tetragonal Ni<sub>3</sub>Au<sub>4</sub> (I4/mmm, tetragonal), neutral Ni antisite on the Au site (Ni<sub>Au</sub>) (12-fold site), calculated in a cell of 35 atoms by DFT-r2SCAN -> mean outward shift of the defect site's first shell of neighbours -0.080 Å, largest shift of a host atom 0.168 Å
tetragonal Hf<sub>2</sub>AgCu (P4mm, tetragonal), neutral Cu vacancy defect (Vac<sub>Cu</sub>), calculated in a cell of 32 atoms by DFT-r2SCAN -> mean outward shift of the defect site's first shell of neighbours -0.009 Å, largest shift of a host atom 0.065 Å
Mg2Hf2Zr (I4/mmm), neutral Mg vacancy, 25-atom cell by DFT-r2SCAN -> mean outward shift of the defect site's first shell of neighbours -0.011 Å, largest shift of a host atom 0.049 Å
trigonal La<sub>3</sub>RhIn<sub>3</sub>Si<sub>2</sub> (P31m, trigonal), neutral Si vacancy defect (Vac<sub>Si</sub>), calculated in a cell of 27 atoms by DFT-r2SCAN -> mean outward shift of the defect site's first shell of neighbours -0.010 Å, largest shift of a host atom 0.097 Å
MoPd6Zn (P4/mmm), neutral Zn vacancy, 32-atom cell by DFT-r2SCAN -> mean outward shift of the defect site's first shell of neighbours 0.000 Å, largest shift of a host atom 0.053 Å
TiMo2NbS8 (Imm2), neutral Mo vacancy, 24-atom cell by r2SCAN+D3(BJ) (remark: doubtful: the cell, or its vacuum, may be too small for this result) -> mean outward shift of the defect site's first shell of neighbours 0.102 Å, largest shift of a host atom 0.635 Å
orthorhombic Fe<sub>2</sub>Co<sub>2</sub>PtNi<sub>3</sub> (Pmm2, orthorhombic), neutral Fe vacancy defect (Vac<sub>Fe</sub>) (next to 6 Co and 6 Ni), calculated in a cell of 32 atoms by DFT-r2SCAN -> mean outward shift of the defect site's first shell of neighbours -0.040 Å, largest shift of a host atom 0.086 Å
LiCd2AlSe4 (I-4), neutral Li-on-Cd antisite (site 2 of 2), 40-atom cell by DFT-PBEsol -> mean outward shift of the defect site's first shell of neighbours -0.090 Å, largest shift of a host atom 0.100 Å
monoclinic Ti<sub>2</sub>TaMo<sub>6</sub> (C2/m, monoclinic), neutral Ti vacancy defect (Vac<sub>Ti</sub>), calculated in a cell of 27 atoms by DFT-r2SCAN -> mean outward shift of the defect site's first shell of neighbours -0.019 Å, largest shift of a host atom 0.168 Å
cubic Nb<sub>2</sub>VMo (Fm-3m, cubic), neutral Mo antisite on the vanadium site (Mo<sub>V</sub>), calculated in a cell of 32 atoms by DFT-r2SCAN -> mean outward shift of the defect site's first shell of neighbours 0.000 Å, largest shift of a host atom 0.027 Å
monoclinic ZrSnS<sub>3</sub>Se (C2/m, monoclinic), neutral S antisite on the Sn site (S<sub>Sn</sub>) (next to 6 S), calculated in a cell of 24 atoms by DFT-r2SCAN -> mean outward shift of the defect site's first shell of neighbours -0.031 Å, largest shift of a host atom 0.297 Å
monoclinic HfZr<sub>2</sub>TaSe<sub>8</sub> (P2/m, monoclinic), neutral Se vacancy defect (Vac<sub>Se</sub>) (site 2 of 4), calculated in a cell of 24 atoms by rVV10 -> mean outward shift of the defect site's first shell of neighbours 0.343 Å, largest shift of a host atom 0.488 Å